Calculated properties

Q: What does DFT (PBEsol) give for Sr4BaZn (No. 123)?
A: The density of states within about 0.4 eV of the Fermi level is 1.234 states/eV per atom and the highest zone-centre vibration of the computed cell is 114.0 cm⁻¹.

Q: What does optB86b-vdW give for Ti3Nb3W2Al4 (No. 139)?
A: The density of states within about 0.4 eV of the Fermi level is 0.778 states/eV per atom.

Q: What does optB88-vdW give for CaZnF5 (No. 15)?
A: The density of states within about 0.4 eV of the Fermi level is 1.044 states/eV per atom.

Task: estimate the AM05 result for ScTiAg4 (No. 123).
Answer: density of states within about 0.4 eV of the Fermi level 0.552 states/eV per atom, spin polarisation near the Fermi level 9.11 % and largest spin moment on one atom 0.389 μB

Task: estimate the MS-PBEl result for Mg4ZnCd3Hg4 (No. 215).
Answer: density of states within about 0.4 eV of the Fermi level 0.374 states/eV per atom

Task: estimate the HISS result for Sr2Pd2Mn2SiGe3 (No. 5).
Answer: density of states within about 0.4 eV of the Fermi level 0.310 states/eV per atom, spin polarisation near the Fermi level 16.12 % and largest spin moment on one atom 4.422 μB

Task: estimate the LAK result for Mn2B (I4/mcm).
Answer: density of states within about 0.4 eV of the Fermi level 0.924 states/eV per atom

Q: What does DFT (PBEsol) give for TaCo2Al3 (No. 123)?
A: The density of states within about 0.4 eV of the Fermi level is 0.506 states/eV per atom and the highest zone-centre vibration of the computed cell is 394.5 cm⁻¹.

Q: What does SOGGA give for MoMnIrSi (No. 44)?
A: The density of states within about 0.4 eV of the Fermi level is 0.370 states/eV per atom, the spin polarisation near the Fermi level is 27.76 % and the largest spin moment on one atom is 2.514 μB.

Q: What does HISS give for Ge3P4 (Fd-3m)?
A: The density of states within about 0.4 eV of the Fermi level is 0.323 states/eV per atom.

Task: estimate the vdW-DF-cx result for Ta2CrMn3 (No. 166).
Answer: density of states within about 0.4 eV of the Fermi level 1.257 states/eV per atom, spin polarisation near the Fermi level 7.94 % and largest spin moment on one atom 0.874 μB

Q: What does DFT-LDA give for Ba3MgO (No. 221)?
A: The density of states within about 0.4 eV of the Fermi level is 0.971 states/eV per atom.

Task: estimate the optPBE-vdW result for TaTiPd4Zn2 (Cmmm).
Answer: density of states within about 0.4 eV of the Fermi level 0.767 states/eV per atom, spin polarisation near the Fermi level 12.97 % and largest spin moment on one atom 0.354 μB

Task: estimate the WC result for Mo2WB6 (No. 166).
Answer: density of states within about 0.4 eV of the Fermi level 0.400 states/eV per atom

Q: What does HSE06 hybrid DFT give for NbCo (No. 51)?
A: The density of states within about 0.4 eV of the Fermi level is 0.665 states/eV per atom and the highest zone-centre vibration of the computed cell is 232.1 cm⁻¹.

Task: estimate the DFT (PBEsol) result for Ba4Pt2ZnCuSb4 (Imm2) (-3% uniaxial strain along [001]).
Answer: density of states within about 0.4 eV of the Fermi level 0.292 states/eV per atom, energy relative to the unstrained cell 7.619 meV/atom and uniaxial stress, positive in tension -2.836 GPa